Simulation summary

Crystal  Symmetry  Case  Method  Heat of solution of F on N's site [eV]  Heat of solution of F on N's site at saturation [eV]  Change of volume by one atom of F on N's site [Å³]
AlTi$_3$N$_4$  Pm$\bar{3}$m  dilute limit of F doping  DFT-r2SCAN  -3.44  1.58  5.0
Hf$_2$AlN MAX phase  P6$_3$/mmc  dilute limit of F doping  DFT-r2SCAN  -1.66  3.31  1.8